DFT results

* AgPd5Al4 (space group P4/mmm): DFT-PBEsol (remark: without LO-TO splitting) top zone-centre optical mode 324 cm-1